{"compound": "CaCu2GeS4", "space_group": "I-42m", "system": "(100) surface, 5.8 Å film", "method": "DFT (PBEsol)", "calculated smallest direct gap [eV]": 1.237}
{"compound": "La₂Sb", "space_group": "P4/nmm", "method": "BLYP", "density of states within about 0.2 eV of the Fermi level [states/eV per atom]": 1.252}
{"compound": "Sc₆RuP₂(10-10) surface", "space_group": "P-62m", "system": "12.4 Å thin film", "method": "DFT (PBEsol)", "density of states within about 0.2 eV of the Fermi level [states/eV per atom]": 1.048}
{"compound": "LaNiAl", "space_group": "P21/c", "system": "Si substituting for Al, 1 in 8", "method": "MS-B86bl", "density of states within about 0.4 eV of the Fermi level [states/eV per atom]": 0.591}
{"compound": "Ca₃PbCu₄As₄F₄", "space_group": "I4mm", "method": "HSE06 hybrid DFT", "formation energy [eV per atom]": -1.58}
{"compound": "Mg2CdZnO4", "space_group": "Cmmm", "method": "MACE-MPA-0 (machine-learned potential)", "bulk modulus [GPa]": 147}
{"compound": "Hf₂MnIr", "space_group": "Fm-3m", "method": "HISS", "remark": "doubtful", "density of states within about 0.4 eV of the Fermi level [states/eV per atom]": 0.085}
{"compound": "BaScSn", "space_group": "P4/nmm", "method": "r2SCAN+rVV10", "formation energy [eV per atom]": -0.71}
{"compound": "MoRh₂Cu", "space_group": "I4/mmm", "method": "HSE03", "calculated band gap [eV]": 0.00}
{"compound": "NbRh(010) surface", "space_group": "P2₁/m", "system": "9.1 Å thin film", "method": "HSE06 hybrid DFT", "work function [eV]": 4.47}
{"compound": "Nb₄Ru₅Ni(100) surface", "space_group": "C2/m", "system": "13.4 Å thin film", "method": "DFT-LDA", "remark": "doubtful: it includes the strain energy of another functional's geometry", "surface energy [J/m²]": 3.17}
{"compound": "Ta₂Nb₂CN", "space_group": "P3m1", "method": "HSE06 hybrid DFT", "density of states within about 0.2 eV of the Fermi level [states/eV per atom]": 0.328}
{"compound": "Y₄GeSnSe₂", "space_group": "I-4m2", "system": "neutral missing Ge atom (v_Ge), 32-atom cell, chemical potentials of the pure elements", "method": "DFT (PBEsol)", "formation energy [eV]": 2.41}
{"compound": "RhCo(11-20) surface", "space_group": "P-3m1", "system": "7.8 Å thin film", "method": "HSE06 hybrid DFT", "calculated band gap [eV]": 0.00}
{"compound": "Y₂ScRh₃", "space_group": "P4/mmm", "method": "PET-MAD-S 1.6 (machine-learned potential)", "formation energy [eV per atom]": -0.95}
{"compound": "Cd₂Hg₄Se₃Te₃", "space_group": "Cm", "system": "substitutional Ga impurity at the Hg site (Ga_Hg) (next to 2 Se and 2 Te), 1 out of 12", "method": "r2SCAN+SOC", "remark": "doubtful: it includes the strain energy of another functional's geometry", "substitution energy [eV]": -0.13}